Simulation summary

At the r²SCAN with spin–orbit coupling level, Co13 Fe4 Y2 (space group R3m, #160) shows a magnetic anisotropy constant K of 0.36 MJ/m³, a magnetocrystalline anisotropy energy of 0.032 meV per magnetic atom, an anisotropy field of 0.59 T, a magnetic hardness parameter κ of 0.44 and a theoretical (BH)_max of 441 kJ/m³. At the r²SCAN+rVV10 with HSE06 band edges level, ZnAs$_{2}$(010) (P2$_{1}$/c) covered by Bi$_{2}$O$_{2}$Te(103) (I4/mmm) shows a ΔE$_{c}$ (Bi$_{2}$O$_{2}$Te relative to ZnAs$_{2}$) of -0.26 eV. According to r2SCAN, Au1 Ca2 In7 (space group P$\bar{4}$m2, #115) has an electric field gradient V$_{zz}$ at Au of -12.3 ×10²¹ V/m² and a η of the EFG at Au of 0.00. According to r2SCAN, O13 P4 Y2 (space group C222$_{1}$, #20) has an rms vibrational amplitude of yttrium along a single axis at T = 0 K of 0.036 Å, an rms vibrational amplitude of phosphorus along a single axis at T = 0 K of 0.041 Å and an rms vibrational amplitude of oxygen along a single axis at T = 0 K of 0.062 Å. According to r²SCAN+rVV10, the 197Au Mössbauer resonance in Au6 Cs3 Rb1 S5 (space group P31m, #157) has a quadrupole splitting ΔE$_{Q}$ of Au of -5.82 mm/s, an electric field gradient V$_{zz}$ at Au of -54.8 ×10²¹ V/m² and a η of the EFG at Au of 0.10. According to r²SCAN+rVV10 with HSE06 band edges, PbCl$_{2}$(001) (Pnma) covered by Bi$_{2}$GeTe$_{4}$(0001) (R$\bar{3}$m) (remark: this method missed its lab check) has a ΔE$_{c}$ (Bi$_{2}$GeTe$_{4}$ relative to PbCl$_{2}$) of -1.98 eV. At the r2SCAN level, Al3 Au1 Mg3 Si2 (space group P$\bar{6}$2m, #189) shows an electric field gradient V$_{zz}$ at Si of -0.73 ×10²¹ V/m². According to r2SCAN, Au1 Cu2 Sb8 Y4 (space group I$\bar{4}$2m, #121) has an electric field gradient V$_{zz}$ at Au of -2.49 ×10²¹ V/m², a η of the EFG at Au of 0.00, a magnitude of e²qQ/h at the Au site of 32.9 MHz and a highest NQR transition frequency for Au of 16.5 MHz. At the r²SCAN with spin–orbit coupling level, Co1 Ni5 Rh2 (space group Pbam, #55) shows a magnetic anisotropy constant K of 0.079 MJ/m³, a magnetocrystalline anisotropy energy of 0.0076 meV per magnetic atom, an anisotropy field of 0.19 T, a magnetic hardness parameter κ of 0.31 and a theoretical (BH)_max of 128 kJ/m³. At the r²SCAN with spin–orbit coupling level, electrons in YPtGe2 (space group Immm) (remark: The undoped crystal's own electrons and holes change the coefficient by 10 μV/K or more up to 10²¹ per cm³ at 300 K, up to 10²¹ at 600 K and up to 10²¹ at 900 K, and the second set's often at heavier doping and lower temperature too. Those values, of which some even have their sign reversed, hang on the overlap, and on giving electrons and holes the same relaxation time. HSE06 gives these bands no gap) shows a thermoelectric power at 300 K and a carrier density of 1e+18 cm⁻³ of 2 uV/K, a thermoelectric power at 300 K and a carrier density of 1e+19 cm⁻³ of 2 uV/K and a thermoelectric power at 300 K and a carrier density of 1e+20 cm⁻³ of 2 uV/K. According to r²SCAN with spin–orbit coupling, conduction electrons in cubic La$_{2}$O$_{3}$ (space group Ia$\bar{3}$, #206) has a thermoelectric power at 600 K and a carrier density of 1e+21 cm⁻³ of -33 uV/K. According to r²SCAN with spin–orbit coupling, Al5 Fe6 Ga1 (space group Cmmm, #65) has a magnetic anisotropy constant K of 0.038 MJ/m³ and a magnetocrystalline anisotropy energy of 0.0060 meV per magnetic atom. According to r²SCAN with spin–orbit coupling, B3 Cr1 Mn1 (space group Cmcm, #63) has a μ$_{orb}$ of Mn (spins ∥ c) of 0.013 μ_B, an orbital contribution to the Cr magnetic moment with spins oriented along the a axis of -0.010 μ_B and an orbital contribution to the Mn magnetic moment with spins oriented along the a axis of 0.015 μ_B. At the r2SCAN level, Nb14FeIr (space group P4/mmm) shows a mean spins by Hirshfeld partitioning (Fe) of 2.18 μB. According to r2SCAN, Au2 Pt2 Zn3 (space group C2/m, #12) has an electric field gradient V$_{zz}$ at Pt of 19.6 ×10²¹ V/m², a η of the EFG at Pt of 0.10, an electric field gradient V$_{zz}$ at Au of 20.0 ×10²¹ V/m², a η of the EFG at Au of 0.34, a magnitude of e²qQ/h at the Au site of 265 MHz and a highest NQR transition frequency for Au of 135 MHz. According to r2SCAN, the 197Au Mössbauer resonance in Au1 S2 Sc4 Se1 (space group P2/m, #10) has a quadrupole splitting ΔE$_{Q}$ of Au of -2.63 mm/s, an electric field gradient V$_{zz}$ at Au of -23.2 ×10²¹ V/m² and a η of the EFG at Au of 0.65. According to r²SCAN with HSE06 band edges, a $\mathrm{Tb_{Te}}$ center in O9 Ta2 Te2 (space group P2$_{1}$/c, #14) (Wyckoff site 4e at 0.46, 0.06, 0.83, growth conditions giving the lowest defect formation energy) has a defect formation energy of the +2 charge state for E$_{F}$ at the valence band edge of -0.52 eV. According to r2SCAN, NaCl-type NpN has a ΔH$_{f}$ of -1.57 eV/atom. When it is measured, the formation enthalpy is -305 kJ/mol, or -1.58 eV/atom (298.15 K, assessed value, from vaporisation data near 2000 K, vapour pressure measurements). According to r²SCAN with spin–orbit coupling, Fe2 Pd8 Si1 (space group C2/m, #12) has a m$_{orb}$(Fe) for M ∥ b of 0.057 μ_B and a local orbital moment on Fe with [0.36 0 1] as the spin quantisation axis of 0.064 μ_B. At the r2SCAN level, the 197Au Mössbauer resonance in Ag2 Au1 F6 (space group C2/c, #15) shows a quadrupole splitting ΔE$_{Q}$ of Au of -1.30 mm/s, an electric field gradient V$_{zz}$ at Au of -11.6 ×10²¹ V/m² and a η of the EFG at Au of 0.58. At the r2SCAN level, Mn (space group Im$\bar{3}$m, #229) shows a universal anisotropy factor A$_{U}$ of 3.1. According to r2SCAN, Tl2IrF6 (space group I4/mmm) has an electric field gradient V$_{zz}$ at Ir of -41.1 ×10²¹ V/m², a η of the EFG at Ir of 0.00, a magnitude of e²qQ/h at the Ir site of 811 MHz and a highest NQR transition frequency for Ir of 406 MHz. At the r2SCAN level, Al8 Ir2 Si1 (space group C2/m, #12) shows an electric field gradient V$_{zz}$ at Ir of -7.52 ×10²¹ V/m², a η of the EFG at Ir of 0.59, a magnitude of e²qQ/h at the Ir site of 148 MHz and a highest NQR transition frequency for Ir of 78.4 MHz. At the r2SCAN level, Au1 Fe1 Hf2 (space group P4/mmm, #123) shows an electric field gradient V$_{zz}$ at Hf of 2.57 ×10²¹ V/m², a magnitude of e²qQ/h at the Hf site of 210 MHz and a highest NQR transition frequency for Hf of 44.9 MHz.